Compound, Symmetry, Method, Electron band mass [m₀]
monoclinic HfPtS2Se2, C2/m, r2SCAN+rVV10, 0.28
monoclinic Cu2CaSnSSe3, Cm, DFT-r2SCAN, 0.17